[HISS] triclinic MnZnSiO5 (space group No. 2), substitutional rhenium on the manganese site (site 1 of 2), on 1 of 4 sublattice sites (remark: not the ground state; doubtful): theoretical widest gap near the Fermi level = 1.597 eV
[SCAN+rVV10] wolframite-type TaGaO4, (001)-oriented surface, 7.4-Å-thick slab: ionization energy = 7.1 eV
[HISS] tetragonal ZnAgSr2 (space group No. 123), neutral silver self-interstitial, 32 atoms/cell: density of states within about 0.4 eV of the Fermi level = 0.598 states/eV per atom
[r2SCAN meta-GGA] tetragonal Ga2Ir4ScMg (space group No. 123), neutral iridium-on-gallium antisite defect (site 1 of 2), 32 atoms/cell: density of states within about 0.4 eV of the Fermi level = 0.345 states/eV per atom
[DFT (PBEsol)] orthorhombic ZrAgScS4 (space group No. 74), neutral vacancy on the sulfur sublattice (next to 1 Ag, 1 Sc and 2 Zr), 28-atom host supercell, chemical potentials taken from the elemental phases: defect formation energy = 3.3 eV
[r2SCAN meta-GGA] CoRuCu16 (space group C2/m): net moment = 0.1 μB/atom
[AM05] Mo2WO8, 2D form: density of states within about 0.4 eV of the Fermi level = 0.277 states/eV per atom
[MS1] orthorhombic In2ZnPdPt2Ti3 (space group No. 38): density of states within about 0.4 eV of the Fermi level = 0.635 states/eV per atom
[HSE06 hybrid DFT] tetragonal ScLiK2Cl6 (space group No. 87), (100)-oriented surface, 3.4-Å-thick slab: mean distance to the nearest neighbour = 2.460 Å, distance between the film's outermost nuclei = 2.318 Å, shortest distance between two atoms = 2.232 Å
[HISS+SOC] tetragonal ZnHgMg2S4 (space group No. 121), (100)-oriented surface, 11.3-Å-thick slab: ionization energy = 6.8 eV
[LAK] orthorhombic GaInPAs (space group No. 25) (remark: doubtful: it includes the strain energy of another functional's geometry): energy of formation = -0.4 eV/atom
[DFT-LDA] tetragonal Ag3Ti2 (space group No. 129), (110)-oriented surface, 9.4-Å-thick slab: net moment = 0.2 μB/atom